formula; symmetry; case; functional; remark; surface energy σ [J/m²]; measured
(110) Cr2GeO6 surface; Pnma, orthorhombic; -; r2SCAN; -; 0.72; -
(001) Rb2MgHfO2F4 surface; P4/mmm, tetragonal; -; r2SCAN; -; 0.49; -
(001) AgI surface; P4/nmm, tetragonal; -; r2SCAN+rVV10; -; 0.13; -
PmCdF5; P-1; (-211) surface; r2SCAN+rVV10; -; 0.82; -
(121) CaYZn4 surface; Imm2, orthorhombic; -; r2SCAN; -; 1.04; -
(01-13) Sc2C surface; P-3m1, trigonal; -; r2SCAN; -; 1.20; -
(103) Nb3WIr2Pt6 surface; Pmm2, orthorhombic; -; r2SCAN; -; 2.39; -
(11-20) Zn8TlAl7As8S8 surface; R3m, rhombohedral; -; r2SCAN; -; 0.60; -
(40-1) Sb7Te surface; C2/m, monoclinic; -; r2SCAN+rVV10; -; 0.43; -
(0001) B2O3 surface; R-3c, rhombohedral; -; r2SCAN; -; 0.06; B2O3 (phase not stated): mean surface energy 0.096 J/m² (solid)
(110) CsCuWTe4 surface; I-4, tetragonal; -; r2SCAN; -; 0.14; -
(20-1) thortveitite-type In2Ge2O7 surface; -; -; r2SCAN; -; 1.11; -
(111) InVO4 surface; Pnma, orthorhombic; -; r2SCAN+rVV10; -; 1.05; -
(111) Ba16TiOsW6O40 surface; P1, triclinic; -; r2SCAN; -; 0.56; -
half-Heusler TiCoSb; F-43m; (110) surface, no spin; r2SCAN; -; 1.92; -
Ba3Ta6Si4O26; P-62m; (20-21) surface; r2SCAN; may be polar; 1.55; -
(001) Ba6Sn5O16 surface; I4/mmm, tetragonal; -; r2SCAN; -; 0.53; -
(011) K2Ge2SiO7 surface; P21, monoclinic; -; r2SCAN; -; 0.70; -
(10-10) IrPd11Au4Sn13Sb3 surface; P3m1, trigonal; -; LDA; -; 1.05; -
(100) Ru2Nb3O10 surface; P42/mnm, tetragonal; -; r2SCAN; -; 1.35; -
Tl3AsSe3; R3m; (11-23) surface; r2SCAN+rVV10; -; 0.30; -
(001) La3Pd4Sb4 surface; Immm, orthorhombic; -; r2SCAN; -; 0.85; -
(111) Ge23RuN32 surface; P-43m, cubic; -; r2SCAN; may be polar; 2.14; -
(10-16) Sc5Ta3B4C6 surface; P3m1, trigonal; -; r2SCAN; -; 2.18; -
(001) CaPbTe2 surface; I41/amd, tetragonal; -; r2SCAN+rVV10; -; 0.39; -
(102) chalcopyrite InAlAs2 surface; -; -; r2SCAN+rVV10; -; 0.83; -
(11-1) HfV2O7 surface; C2, monoclinic; -; r2SCAN; -; 0.84; -
(0001) InTiTaO6 surface; P312, trigonal; -; r2SCAN; -; 1.08; -
GdBi11O12(CO3)(SO3)5; P1; (10-1) surface; r2SCAN; may be polar; 0.57; -
(100) Nb3Te2I4 surface; C2/m, monoclinic; -; r2SCAN+D4; -; 0.10; -
(201) Ti2Os4AlSb surface; P4/mmm, tetragonal; -; r2SCAN; -; 2.85; -
ZnGaAlO4; Imma; (121) surface; r2SCAN; may be polar; 1.73; -